Simulation summary

- Hf2Mn3Si (P63/mmc): DFT (r2SCAN) nearest neighbours (Mn–Mn) 2.46 Å, nearest neighbours (Mn–Si) 2.54 Å, nearest neighbours (Hf–Mn) 2.94 Å
- Ca3PdSi3 (Cmcm): DFT (r2SCAN) nearest neighbours (Si–Si) 2.49 Å, nearest neighbours (Pd–Si) 2.53 Å, nearest neighbours (Ca–Si) 3.02 Å
- W3Mn (Pm-3n): DFT (r2SCAN) nearest neighbours (W–W) 2.47 Å, nearest neighbours (W–Mn) 2.77 Å
- Y5GaS9 (P-1): r2SCAN+rVV10 nearest neighbours (Ga–S) 2.25 Å, nearest neighbours (Y–S) 2.67 Å
- Sr2Ag9In3 (Cmcm): DFT (r2SCAN) nearest neighbours (Ag–Ag) 2.76 Å, nearest neighbours (Ag–In) 2.80 Å, nearest neighbours (Sr–Ag) 3.31 Å
- Ca3La3YS8 (R-3m): r2SCAN+rVV10 nearest neighbours (Y–S) 2.76 Å, nearest neighbours (Ca–S) 2.83 Å, nearest neighbours (La–S) 2.91 Å
- Y5O4(SeO3)2Br3 (C2/m): DFT (r2SCAN) nearest neighbours (Se–O) 1.66 Å, nearest neighbours (Y–O) 2.19 Å, nearest neighbours (Y–Br) 2.99 Å
- Mg8CuZn4 (I4/m): DFT (r2SCAN) nearest neighbours (Cu–Zn) 2.55 Å, nearest neighbours (Mg–Zn) 2.80 Å